Relaxed structures from a DFT study of F on O's site in amorphous In-Ga-Zn oxide (In:Ga:Zn = 1:4:1)

They can include metastable forms and reference structures, such as a clean host or a free molecule. Learned potentials proposed many of the starting structures, and made any amorphous part.

A periodic cell (FGa48In12O101Zn12, charge +1), relaxed in r2SCAN:
174
Lattice="12.9534 0 0 0 12.9534 0 0 0 12.9534" pbc="T T T"
O 12.17 5.17 0.011
O 6.773 0.435 0.126
O 4.695 5.445 0.11
O 3.689 12.065 0.07
O 1.744 9.015 0.356
Ga 0.268 10.098 0.375
O 8.827 9.098 0.516
O 9.919 6.511 0.73
O 2.674 3.435 0.945
Ga 2.881 5.367 1.096
O 7.338 6.385 1.344
Zn 10.582 8.277 1.333
Zn 7.359 9.986 1.478
O 1.299 0.257 1.569
Ga 9.678 12.453 1.644
O 5.837 3.42 1.724
O 10.254 3.694 1.707
Zn 5.48 6.755 1.687
In 7.263 1.937 1.797
O 9.204 1.282 1.908
In 12.391 4.651 1.964
Zn 2.846 8.614 1.989
In 2.881 11.911 1.956
O 11.388 0.078 2.121
O 3.618 6.788 2.111
O 0.619 10.775 2.112
O 12.735 2.629 2.168
Ga 10.956 1.998 2.443
O 1.396 5.315 2.368
O 8.285 11.511 2.366
In 1.855 2.114 2.474
In 9.21 5.43 2.546
O 3.783 10.208 2.454
O 6.359 8.908 2.785
Ga 12.91 12.406 2.948
O 3.568 0.737 2.952
O 11.204 8.889 2.999
O 1.518 8.089 3.303
Zn 6.042 4.429 3.387
O 11.26 5.667 3.38
O 6.597 0.819 3.461
O 8.911 7.289 3.558
O 7.964 4.062 3.792
Ga 1.854 6.381 3.788
In 0.089 9.435 3.756
Ga 7.153 7.646 3.857
Zn 4.965 9.853 3.91
Ga 7.677 12.289 3.918
Ga 4.924 1.419 3.954
O 5.866 6.301 3.962
O 1.006 0.524 4.074
O 4.751 3.221 4.234
O 11.18 2.029 4.292
O 1.723 3.112 4.333
Ga 10.031 8.526 4.355
O 12.251 11.356 4.404
Zn 0.113 2.112 4.849
O 3.225 5.622 4.813
O 6.549 11.145 4.832
Ga 11.819 6.098 5.047
O 9.203 10.012 5.01
O 9.117 12.763 4.96
Ga 3.212 3.796 5.075
O 4.048 8.461 5.127
Zn 2.57 12.852 5.07
O 3.584 11.135 5.239
O 0.695 6.266 5.317
Ga 4.604 6.733 5.335
Ga 10.177 1.25 5.564
Ga 8.025 3.807 5.642
O 11.171 7.757 5.605
O 4.387 0.84 5.671
O 7.23 8.16 5.652
O 1.037 9.683 5.709
Ga 2.868 9.584 6.027
Ga 7.521 9.944 6.058
Ga 0.103 11.282 6.076
Ga 9.994 11.404 6.092
O 11.337 4.887 6.317
O 9.239 2.559 6.423
O 8.438 5.434 6.397
In 5.2 11.91 6.392
O 6.657 2.884 6.538
O 1.364 12.494 6.618
O 10.837 0.066 6.836
O 12.703 2.083 6.776
O 3.53 3.276 6.824
O 5.382 6.045 6.864
O 11.532 10.597 6.874
Ga 5.059 2.082 7
Ga 1.259 6.222 7.103
O 5.911 10.068 7.095
In 7.197 6.868 7.317
O 8.653 10.836 7.312
O 6.389 0.412 7.532
Ga 12.216 3.712 7.458
In 11.641 8.705 7.514
O 0.946 4.472 7.649
O 2.958 6.499 7.645
Ga 0.692 0.779 7.768
In 9.986 5.642 7.797
In 7.984 1.714 7.917
O 2.901 9.417 7.876
O 0.132 7.317 8.075
Ga 2.288 3.366 8.242
O 10.082 7.672 8.337
O 4.188 12.001 8.253
Ga 4.444 5.486 8.415
Ga 10.97 0.14 8.776
O 4.599 1.71 8.802
O 7.251 8.407 8.771
O 12.78 12.51 8.836
O 11.17 4.314 8.852
Ga 6.129 9.844 8.877
O 9.092 0.167 8.962
O 1.514 1.885 8.951
O 5.887 4.223 8.961
Zn 3.307 7.869 9.033
O 8.257 6.064 9.086
Ga 3.275 10.702 9.096
Ga 8.546 11.353 9.088
Ga 5.495 -0.001 9.203
O 8.51 3.196 9.336
O 3.344 4.262 9.413
O 11.413 1.817 9.507
O 12.427 9.537 9.61
O 6.773 11.452 9.586
Ga 8.824 7.976 9.712
O 4.726 6.725 9.794
Ga 4.75 3.13 9.926
Ga 7.451 4.632 9.871
Ga 0.191 7.866 9.874
Ga 10.244 3.161 10.025
O 4.692 9.677 10.065
O 9.076 9.878 10.13
F 6.805 1.358 10.236
Ga 12.931 11.234 10.23
O 2.067 11.422 10.246
O 1.926 8.084 10.388
O 10.99 11.895 10.439
Zn 0.244 2.069 10.549
O 12.397 6.509 10.866
O 4.752 12.738 10.898
O 1.232 3.664 11.249
O 10.005 4.424 11.383
O 9.482 7.37 11.354
Ga 2.956 12.594 11.379
O 6.636 5.043 11.466
Ga 5.348 6.48 11.533
O 9.483 1.648 11.577
Ga 10.734 0.278 11.709
O 2.035 1.173 11.731
O 4.551 2.941 11.74
Ga 7.702 1.412 11.834
Ga 0.576 5.286 11.762
O 6.733 7.821 11.771
Ga 5.484 9.229 11.769
In 10.052 10.1 11.913
Ga 10.775 6.053 11.96
O 12.123 1.378 12.085
Ga 2.688 2.872 12.149
Ga 2.447 7.867 12.109
O 0.242 11.478 12.1
O 4.253 7.995 12.338
O 2.03 6.111 12.534
Ga 5.487 12.199 12.534
O 7.573 2.978 12.809
O 6.183 10.531 12.822
O 9.868 12.005 12.839
Zn 0.488 0.341 12.867
Zn 9.599 3.34 12.905
Ga 5.857 3.967 12.875
Ga 8.235 7.36 12.917
O 11.648 9.234 12.933

A periodic cell (FGa48In12O101Zn12, charge +1), relaxed in HSE06:
174
Lattice="12.9534 0 0 0 12.9534 0 0 0 12.9534" pbc="T T T"
O 12.176 5.193 0.034
O 6.783 0.421 0.096
O 4.698 5.442 0.113
O 3.703 12.075 0.054
O 1.722 9.001 0.348
Ga 0.258 10.094 0.361
O 8.821 9.098 0.519
O 9.915 6.513 0.743
O 2.667 3.44 0.947
Ga 2.868 5.373 1.102
Zn 10.583 8.283 1.343
O 7.336 6.399 1.356
Zn 7.362 9.999 1.485
O 1.308 0.255 1.565
Ga 9.687 12.472 1.645
O 5.872 3.413 1.715
O 10.253 3.699 1.718
Zn 5.47 6.742 1.675
In 7.241 1.887 1.752
O 9.198 1.295 1.892
In 2.916 11.952 1.94
In 12.392 4.652 1.972
Zn 2.822 8.624 1.987
O 11.385 0.097 2.144
O 3.608 6.796 2.096
O 0.586 10.776 2.089
O 12.735 2.64 2.192
O 1.388 5.321 2.376
O 8.295 11.532 2.366
Ga 10.952 2.011 2.46
In 1.854 2.114 2.467
O 3.74 10.232 2.473
In 9.228 5.437 2.564
O 6.37 8.934 2.81
O 3.592 0.77 2.907
Ga 12.92 12.409 2.937
O 11.219 8.856 3.025
O 1.506 8.086 3.308
O 6.597 0.813 3.442
Zn 6.078 4.417 3.391
O 11.266 5.656 3.39
O 8.908 7.292 3.564
In 0.099 9.451 3.734
O 7.988 4.104 3.827
Ga 1.839 6.383 3.795
Ga 4.93 1.424 3.943
Ga 7.152 7.649 3.858
Zn 4.95 9.853 3.905
Ga 7.686 12.296 3.923
O 5.862 6.307 3.956
O 1.033 0.513 4.062
O 4.767 3.224 4.234
O 11.178 2.022 4.304
O 1.742 3.099 4.321
Ga 10.032 8.519 4.37
O 12.274 11.356 4.392
Zn 0.123 2.099 4.841
O 3.219 5.625 4.811
O 6.566 11.161 4.845
O 9.213 10.011 5.014
O 9.122 12.759 4.97
Ga 3.222 3.797 5.058
Ga 11.81 6.098 5.056
O 4.049 8.461 5.131
Zn 2.575 12.847 5.103
O 0.685 6.266 5.324
Ga 4.604 6.733 5.325
O 3.601 11.139 5.259
Ga 10.181 1.241 5.574
O 11.139 7.736 5.634
O 4.404 0.835 5.656
Ga 8.035 3.813 5.662
O 7.247 8.158 5.657
O 1.057 9.693 5.685
Ga 2.877 9.588 6.03
Ga 7.532 9.944 6.055
Ga 0.109 11.27 6.064
Ga 9.996 11.399 6.102
O 11.325 4.894 6.325
O 9.229 2.541 6.426
O 8.432 5.431 6.432
In 5.219 11.909 6.392
O 6.661 2.889 6.551
O 1.341 12.499 6.62
O 10.841 0.055 6.843
O 12.698 2.088 6.772
O 3.519 3.257 6.803
O 5.371 6.081 6.874
O 11.542 10.576 6.851
Ga 5.061 2.082 6.99
Ga 1.243 6.22 7.109
O 5.932 10.075 7.096
In 7.194 6.873 7.319
O 8.671 10.815 7.322
O 6.396 0.416 7.526
Ga 12.202 3.713 7.452
In 11.628 8.701 7.523
O 0.93 4.471 7.646
O 2.939 6.49 7.652
Ga 0.673 0.782 7.769
In 9.985 5.656 7.804
In 7.981 1.716 7.919
O 2.915 9.422 7.877
O 0.124 7.325 8.077
Ga 2.279 3.366 8.217
O 4.205 11.995 8.244
Ga 4.435 5.499 8.419
O 10.096 7.665 8.37
Ga 10.965 0.15 8.783
O 4.614 1.713 8.792
O 11.145 4.307 8.838
O 7.257 8.402 8.778
O 12.774 12.519 8.845
O 9.088 0.164 8.947
O 1.506 1.892 8.935
Ga 6.141 9.843 8.873
O 5.87 4.237 8.963
Zn 3.278 7.862 9.034
O 8.252 6.063 9.085
Ga 3.292 10.704 9.095
Ga 8.556 11.347 9.09
Ga 5.504 12.95 9.189
O 8.495 3.188 9.353
O 3.335 4.254 9.387
O 11.404 1.825 9.51
O 12.431 9.535 9.602
O 6.785 11.449 9.574
Ga 8.823 7.97 9.725
O 4.703 6.722 9.806
Ga 4.735 3.134 9.912
Ga 7.437 4.636 9.861
Ga 0.176 7.86 9.877
Ga 10.235 3.166 10.026
O 4.71 9.683 10.062
F 6.811 1.342 10.228
O 9.077 9.877 10.15
Ga 12.921 11.231 10.219
O 2.084 11.43 10.235
O 1.906 8.072 10.395
O 10.981 11.903 10.43
Zn 0.245 2.076 10.547
O 12.39 6.506 10.877
O 4.762 12.732 10.882
O 1.226 3.669 11.264
O 10.032 4.407 11.401
O 9.461 7.346 11.366
Ga 2.97 12.6 11.362
O 6.625 5.036 11.459
Ga 5.344 6.475 11.534
O 9.489 1.635 11.581
Ga 10.744 0.274 11.706
O 2.054 1.174 11.73
O 4.538 2.955 11.726
Ga 7.712 1.41 11.811
Ga 0.568 5.289 11.774
O 6.721 7.813 11.785
Ga 5.48 9.219 11.764
In 10.029 10.104 11.935
Ga 10.768 6.047 11.977
O 12.14 1.356 12.078
Ga 2.441 7.86 12.108
O 0.247 11.463 12.079
Ga 2.683 2.879 12.152
O 4.243 7.995 12.328
O 2.026 6.107 12.537
Ga 5.496 12.189 12.509
Zn 0.513 0.32 12.847
O 7.564 2.962 12.79
O 6.172 10.523 12.817
O 9.895 12.004 12.849
Zn 9.588 3.328 12.917
Ga 5.854 3.963 12.868
Ga 8.231 7.358 12.929
O 11.629 9.247 12.932

A periodic cell (FGa48In12O101Zn12, charge -1), relaxed in r2SCAN:
174
Lattice="12.9534 0 0 0 12.9534 0 0 0 12.9534" pbc="T T T"
Zn 9.364 3.198 0.003
O 12.165 5.192 0.038
Ga 8.18 7.404 0.009
O 4.695 5.444 0.13
Ga 0.231 10.055 0.306
O 1.573 8.824 0.43
O 8.816 9.126 0.565
O 9.88 6.517 0.782
O 5.498 0.223 0.991
O 2.658 3.425 0.973
Ga 2.857 5.376 1.093
Zn 10.576 8.291 1.347
O 7.295 6.467 1.409
O 1.51 0.169 1.531
Zn 7.317 10.044 1.475
In 6.968 1.634 1.637
In 3.584 12.201 1.593
Ga 9.679 12.505 1.628
O 5.976 3.473 1.71
O 10.204 3.699 1.683
Zn 5.422 6.728 1.707
O 9.083 1.308 1.762
In 12.381 4.655 1.985
Zn 2.832 8.779 1.972
O 0.32 10.736 2.01
O 3.56 6.836 2.098
O 11.36 0.154 2.152
O 12.701 2.637 2.169
O 8.239 11.602 2.336
Ga 10.89 2.035 2.434
O 1.368 5.378 2.362
In 1.812 2.063 2.479
O 3.748 10.362 2.49
In 9.211 5.426 2.588
O 6.365 8.994 2.831
Ga 0.012 12.403 2.836
O 11.203 8.784 3.049
O 3.558 0.742 3.143
Zn 6.112 4.428 3.387
O 11.249 5.614 3.44
O 1.593 8.191 3.371
O 6.67 0.942 3.634
O 8.888 7.282 3.592
In 0.073 9.475 3.709
Ga 1.877 6.454 3.763
Ga 7.13 7.67 3.84
O 7.995 4.184 3.899
Zn 4.923 9.904 3.906
Ga 7.669 12.334 3.935
O 0.93 0.596 3.998
Ga 4.963 1.475 4.049
O 5.845 6.324 3.962
O 4.753 3.284 4.227
O 11.102 2.113 4.287
O 1.704 3.143 4.316
Ga 10.012 8.496 4.401
O 12.299 11.393 4.364
Zn 0.058 2.155 4.821
O 3.21 5.663 4.825
O 6.557 11.191 4.861
Zn 2.564 12.833 4.885
O 9.154 12.759 4.926
O 9.193 10.011 5.007
Ga 3.193 3.829 5.052
Ga 11.81 6.077 5.101
O 4.061 8.475 5.136
O 0.692 6.286 5.312
O 3.585 11.146 5.266
Ga 4.612 6.747 5.353
Ga 10.153 1.272 5.564
O 4.391 0.881 5.728
Ga 8.035 3.852 5.711
O 11.115 7.714 5.669
O 7.221 8.17 5.659
O 1.018 9.685 5.717
Ga 2.849 9.586 6.003
Ga 0.11 11.301 6.043
Ga 7.505 9.96 6.061
Ga 9.989 11.412 6.081
O 11.34 4.891 6.405
In 5.186 11.942 6.41
O 9.215 2.559 6.451
O 8.47 5.457 6.498
O 1.376 12.542 6.516
O 6.641 2.957 6.601
O 10.812 0.08 6.828
O 12.681 2.102 6.76
O 3.532 3.326 6.807
O 11.529 10.591 6.817
O 5.383 6.074 6.9
Ga 5.051 2.115 7.021
Ga 1.264 6.219 7.1
O 5.908 10.091 7.11
In 7.208 6.894 7.343
O 8.658 10.844 7.317
O 6.374 0.449 7.545
Ga 12.221 3.703 7.534
In 11.639 8.715 7.526
Ga 0.697 0.781 7.709
O 0.957 4.469 7.657
O 2.952 6.503 7.683
In 10.001 5.635 7.915
O 2.903 9.392 7.854
In 7.957 1.764 7.969
O 0.117 7.293 8.075
Ga 2.308 3.362 8.235
O 4.197 12.014 8.276
O 10.098 7.681 8.409
Ga 4.45 5.504 8.457
O 12.76 12.494 8.735
Ga 10.96 0.163 8.758
O 4.522 1.738 8.795
O 7.24 8.433 8.792
O 1.503 1.881 8.915
Ga 6.106 9.864 8.897
O 9.072 0.193 8.966
O 5.901 4.259 9.047
O 11.223 4.327 8.963
Ga 3.244 10.7 9.046
Zn 3.292 7.878 9.073
Ga 8.54 11.371 9.092
Ga 5.477 0.05 9.218
O 8.24 6.104 9.154
O 8.588 3.298 9.293
O 3.345 4.263 9.418
O 11.442 1.828 9.489
O 12.421 9.518 9.551
O 6.765 11.472 9.576
Ga 8.804 7.986 9.751
Ga 4.753 3.126 9.944
Ga 7.482 4.644 9.949
O 4.711 6.732 9.85
Ga 0.155 7.835 9.877
F 6.804 1.551 10.027
Ga 10.259 3.136 10.114
O 4.649 9.695 10.061
O 9.06 9.893 10.146
Ga 12.934 11.23 10.145
O 2.005 11.491 10.088
O 1.885 8.089 10.406
O 10.982 11.913 10.374
Zn 0.286 2.011 10.536
O 12.361 6.478 10.87
O 4.815 12.809 10.953
O 1.216 3.613 11.28
O 9.432 7.367 11.406
Ga 3.024 12.453 11.36
O 9.544 1.637 11.513
O 9.931 4.384 11.489
O 6.705 5.077 11.564
Ga 5.356 6.527 11.592
Ga 10.807 0.258 11.697
O 2.16 1.1 11.736
Ga 7.767 1.063 11.655
O 4.529 2.975 11.75
Ga 0.548 5.251 11.758
O 6.663 7.906 11.846
Ga 5.352 9.356 11.841
In 10.024 10.085 11.933
Ga 10.716 6.018 12.03
O 0.179 11.406 12.014
O 12.256 1.264 12.072
Ga 2.398 7.841 12.131
Ga 2.685 2.828 12.178
Ga 6.051 12.408 12.343
O 4.195 8.036 12.371
O 2.043 6.049 12.481
O 7.404 2.643 12.675
O 3.357 11.338 12.717
Zn 0.65 0.198 12.835
O 6.266 10.61 12.776
O 9.948 11.993 12.846
Ga 5.862 3.929 12.858
O 11.609 9.152 12.868

A periodic cell (FGa48In12O101Zn12, charge -1), relaxed in HSE06:
174
Lattice="12.9534 0 0 0 12.9534 0 0 0 12.9534" pbc="T T T"
Zn 9.362 3.18 0.011
Ga 8.181 7.397 0.014
O 12.171 5.219 0.06
O 4.695 5.441 0.128
Ga 0.226 10.059 0.294
O 1.575 8.841 0.411
O 8.811 9.123 0.559
O 9.879 6.516 0.791
O 5.495 0.214 0.996
O 2.651 3.426 0.977
Ga 2.849 5.378 1.097
Zn 10.578 8.295 1.35
O 7.295 6.474 1.41
O 1.5 0.185 1.535
Zn 7.321 10.051 1.482
In 6.956 1.625 1.625
In 3.577 12.21 1.605
Ga 9.675 12.524 1.619
O 9.07 1.317 1.749
O 5.983 3.467 1.701
O 10.199 3.699 1.696
Zn 5.418 6.725 1.694
In 12.385 4.659 1.991
Zn 2.819 8.784 1.969
O 0.305 10.748 1.994
O 3.556 6.836 2.089
O 11.348 0.17 2.163
O 12.699 2.653 2.194
O 8.254 11.61 2.342
Ga 10.889 2.046 2.449
O 1.365 5.377 2.369
In 1.806 2.063 2.482
O 3.734 10.374 2.496
In 9.229 5.429 2.603
O 6.378 9.004 2.849
Ga 0.007 12.413 2.829
O 3.558 0.748 3.144
O 11.215 8.769 3.06
Zn 6.13 4.418 3.386
O 11.258 5.609 3.444
O 1.57 8.182 3.352
O 6.668 0.935 3.617
O 8.89 7.283 3.596
In 0.08 9.488 3.687
Ga 1.869 6.456 3.764
Ga 7.134 7.67 3.846
O 8.007 4.204 3.915
Zn 4.918 9.904 3.902
Ga 7.679 12.34 3.938
O 0.933 0.591 3.996
Ga 4.968 1.471 4.047
O 5.846 6.327 3.96
O 4.763 3.278 4.226
O 11.095 2.105 4.298
O 1.719 3.132 4.311
Ga 10.017 8.495 4.404
O 12.314 11.388 4.351
Zn 0.06 2.149 4.817
O 3.209 5.663 4.819
O 6.577 11.203 4.874
Zn 2.573 12.839 4.896
O 9.156 12.753 4.942
Ga 3.203 3.829 5.04
O 9.207 10.009 5.014
Ga 11.808 6.086 5.103
O 4.059 8.474 5.136
O 0.689 6.29 5.314
Ga 4.611 6.748 5.343
O 3.606 11.154 5.283
Ga 10.155 1.261 5.573
O 4.416 0.876 5.726
Ga 8.037 3.849 5.721
O 11.102 7.709 5.681
O 7.239 8.17 5.664
O 1.047 9.7 5.686
Ga 2.865 9.596 6.008
Ga 0.121 11.293 6.026
Ga 7.52 9.961 6.059
Ga 9.998 11.405 6.091
O 9.202 2.541 6.45
O 11.333 4.905 6.404
In 5.207 11.943 6.415
O 8.458 5.45 6.516
O 1.359 12.55 6.513
O 6.643 2.956 6.609
O 10.822 0.071 6.831
O 12.674 2.11 6.759
O 3.524 3.312 6.792
O 11.546 10.574 6.799
O 5.374 6.106 6.907
Ga 5.053 2.115 7.021
Ga 1.251 6.222 7.101
O 5.931 10.098 7.11
In 7.205 6.898 7.342
O 8.682 10.823 7.327
Ga 12.208 3.711 7.523
In 11.626 8.713 7.534
O 6.384 0.45 7.55
Ga 0.684 0.785 7.707
O 0.942 4.475 7.652
O 2.938 6.497 7.682
In 9.994 5.642 7.91
O 2.919 9.4 7.855
In 7.957 1.76 7.972
O 0.113 7.305 8.073
Ga 2.297 3.366 8.211
O 4.223 12.004 8.276
O 10.109 7.671 8.428
Ga 4.441 5.512 8.456
O 12.761 12.505 8.747
Ga 10.961 0.17 8.763
O 4.535 1.736 8.791
O 7.249 8.426 8.795
O 9.076 0.187 8.947
O 1.494 1.892 8.897
O 11.19 4.317 8.94
Ga 6.124 9.864 8.893
O 5.88 4.264 9.041
O 8.234 6.098 9.145
Zn 3.269 7.871 9.068
Ga 3.267 10.701 9.05
Ga 8.557 11.364 9.097
Ga 5.491 0.047 9.219
O 8.569 3.287 9.306
O 3.335 4.259 9.393
O 11.433 1.831 9.5
O 12.428 9.516 9.546
O 6.784 11.466 9.572
Ga 8.807 7.977 9.759
Ga 4.733 3.13 9.934
Ga 7.462 4.643 9.93
O 4.694 6.727 9.855
Ga 0.146 7.831 9.878
F 6.806 1.53 10.035
Ga 10.245 3.136 10.112
O 4.673 9.696 10.057
Ga 12.936 11.227 10.136
O 2.023 11.489 10.084
O 9.07 9.886 10.161
O 1.873 8.073 10.41
O 10.977 11.919 10.365
Zn 0.287 2.019 10.538
O 12.358 6.474 10.876
O 4.819 12.796 10.947
O 1.209 3.625 11.295
Ga 3.027 12.467 11.349
O 9.417 7.336 11.411
O 9.537 1.624 11.515
O 9.962 4.362 11.505
O 6.689 5.062 11.548
Ga 5.351 6.516 11.588
Ga 10.81 0.259 11.687
O 2.162 1.111 11.726
Ga 7.765 1.057 11.664
O 4.512 2.989 11.738
Ga 0.544 5.26 11.771
O 6.66 7.887 11.847
Ga 5.37 9.334 11.827
Ga 10.71 6.006 12.043
In 10.006 10.095 11.952
O 0.186 11.4 11.996
O 12.26 1.251 12.068
Ga 2.401 7.841 12.13
Ga 2.676 2.834 12.183
Ga 6.037 12.395 12.35
O 4.195 8.036 12.359
O 2.036 6.057 12.493
O 7.396 2.636 12.675
O 3.335 11.388 12.732
Zn 0.664 0.189 12.822
O 6.251 10.598 12.776
O 9.959 11.996 12.847
Ga 5.855 3.922 12.851
O 11.595 9.172 12.869
